Calculated properties

monoclinic GeN4Si2 [P21/m, monoclinic], (010) face, slab thickness = 7.4 Å
functional: DFT (LDA)
surface energy: 2.83 J m⁻²

CIY, N_C center in a sheet, x_N = 12.5%
functional: DFT (r2SCAN)
DOS within ~0.4 eV of EF: 0.218 states/eV per atom

NbTaC2 [P4/mmm], (110) surface, 4.4 Å film
functional: DFT-PBEsol
DOS within ~0.2 eV of EF: 0.391 states/eV per atom

Ta6NbC7 [R-3m]
functional: DFT-PBEsol
E_f: -0.67 eV atom⁻¹

tetragonal KLiTe [P4/nmm, tetragonal], I_Te center, (001)-oriented, in-plane biaxial strain of -1%, 1 of 8 sites doped
functional: DFT (r2SCAN)
theoretical max. energy gap near EF: 2.724 eV
theoretical ε(lowest unoccupied) − ε(highest occupied): 0.000 eV

hcp Al, (10-10) face, slab thickness = 12.4 Å
functional: MS2
remark: doubtful: it includes the strain energy of another functional's geometry
surface energy: 1.01 J m⁻²
measured: Al (Fm-3m): mean surface energy 1.14 J/m² (at 23-32% of melting temperature, possibly oxidized surface, void annealing)

AlSb, (110) face, slab thickness = 17.5 Å
functional: MACE-MPA-0 (machine-learned potential)
surface energy: 0.53 J m⁻²

orthorhombic SiTi [Cmmm, orthorhombic], (100) face, slab thickness = 5.4 Å
functional: DFT (r2SCAN)
DOS within ~0.2 eV of EF: 0.821 states/eV per atom